Calculations on substitutional B at the SiO2/Si(110) interface, Si site, graded interface model (at a coverage of 1.59 × 10¹⁴ atoms cm⁻²) with HSE (remark: a nearly equal site gives another shift; includes band bending; this method puts another site lower; an idealized interface; this method failed its lab check) yield a potential step from the dopant (rise of SiO2's bands against Si's) of 0.42 eV.